BiInTe2 (R3m, No. 160); r²SCAN+rVV10; rms displacement along one axis at 298 K (Bi): 0.118 Å; rms displacement along one axis at 298 K (In): 0.159 Å; rms displacement along one axis at 298 K (Te): 0.112 Å
LiZnAsO4·H2O (Pna21); DFT (r2SCAN); rms displacement along one axis at 298 K (Li): 0.127 Å; rms displacement along one axis at 298 K (Zn): 0.107 Å; rms displacement along one axis at 298 K (H): 0.284 Å; rms displacement along one axis at 298 K (As): 0.093 Å; rms displacement along one axis at 298 K (O): 0.141 Å
NaCrSi2O6 pyroxene; r²SCAN+U; rms displacement along one axis at 298 K (Na): 0.106 Å; rms displacement along one axis at 298 K (Cr): 0.056 Å; rms displacement along one axis at 298 K (Si): 0.059 Å; rms displacement along one axis at 298 K (O): 0.076 Å
LiV(PO4)F (P-1); r²SCAN+U; rms displacement along one axis at 298 K (Li): 0.139 Å; rms displacement along one axis at 298 K (V): 0.066 Å; rms displacement along one axis at 298 K (P): 0.066 Å; rms displacement along one axis at 298 K (O): 0.089 Å; rms displacement along one axis at 298 K (F): 0.089 Å
Ag2CdSiSe3S (Cm, No. 8); r²SCAN+rVV10; rms displacement along one axis at 298 K (Ag): 0.238 Å; rms displacement along one axis at 298 K (Cd): 0.165 Å; rms displacement along one axis at 298 K (Si): 0.114 Å; rms displacement along one axis at 298 K (Se): 0.157 Å; rms displacement along one axis at 298 K (S): 0.146 Å
farringtonite-type MgCo2(PO4)2; r²SCAN+U; rms displacement along one axis at 298 K (Mg): 0.084 Å; rms displacement along one axis at 298 K (Co): 0.083 Å; rms displacement along one axis at 298 K (P): 0.071 Å; rms displacement along one axis at 298 K (O): 0.093 Å
ZnAlCr4S8 (F-43m, No. 216); DFT (r2SCAN); rms displacement along one axis at 298 K (Zn): 0.091 Å; rms displacement along one axis at 298 K (Al): 0.080 Å; rms displacement along one axis at 298 K (Cr): 0.076 Å; rms displacement along one axis at 298 K (S): 0.080 Å
L12 NbRh3; DFT (r2SCAN); rms displacement along one axis at 298 K (Nb): 0.058 Å; rms displacement along one axis at 298 K (Rh): 0.056 Å
Ti2FePtSb2 (I-42d, No. 122); DFT (r2SCAN); rms displacement along one axis at 298 K (Ti): 0.069 Å; rms displacement along one axis at 298 K (Fe): 0.065 Å; rms displacement along one axis at 298 K (Pt): 0.063 Å; rms displacement along one axis at 298 K (Sb): 0.064 Å
NASICON-type Ti2(PO4)3; DFT (r2SCAN); rms displacement along one axis at 298 K (Ti): 0.077 Å; rms displacement along one axis at 298 K (P): 0.076 Å; rms displacement along one axis at 298 K (O): 0.116 Å
CuMg14AlO16 (Pmmm, No. 47); DFT (r2SCAN); rms displacement along one axis at 298 K (Cu): 0.097 Å; rms displacement along one axis at 298 K (Mg): 0.065 Å; rms displacement along one axis at 298 K (Al): 0.078 Å; rms displacement along one axis at 298 K (O): 0.065 Å
AlSiCN (P3m1, No. 156); DFT (r2SCAN); rms displacement along one axis at 298 K (Al): 0.055 Å; rms displacement along one axis at 298 K (Si): 0.050 Å; rms displacement along one axis at 298 K (C): 0.056 Å; rms displacement along one axis at 298 K (N): 0.056 Å